Calculated properties

V_O with 2 added H near the a-Al$_{2}$O$_{3}$/a-InGaZnO$_{4}$ interface, at a depth of 1.2 Å in amorphous Al$_{2}$O$_{3}$ from interface 1 | TASK (remark: one site in one model; a metastable level in HSE06; the passivant doesn't stay bonded at the defect; includes a wider rearrangement of the stack; an unsure charge correction; its depth differs with its charge; the same calculation in HSE06 missed its lab check) | ε(+4/+3) − E$_{VBM}$, a-InGaZnO$_{4}$ 2.45 eV
V_O–N complex near the a-SiO$_{2}$/a-InGaZnO$_{4}$ interface, model 2, at a depth of 0.5 Å in amorphous InGaZnO$_{4}$ from interface 1 | r2SCAN (remark: one site in one model; the glass itself may hold the carrier; the same calculation in HSE06 missed its lab check) | ε(0/-1) − E$_{VBM}$, a-InGaZnO$_{4}$ 1.05 eV
V_O + H near the interface of a-HfO$_{2}$ on a-InGaZnO$_{4}$, at a depth of 1.0 Å in amorphous InGaZnO$_{4}$ from interface 1 | r2SCAN (remark: one site in one model; one charge is only metastable; the passivant doesn't stay bonded at the defect; includes a wider rearrangement of the stack; the same calculation in HSE06 missed its lab check) | ε(+3/+2) − E$_{VBM}$, a-InGaZnO$_{4}$ 3.34 eV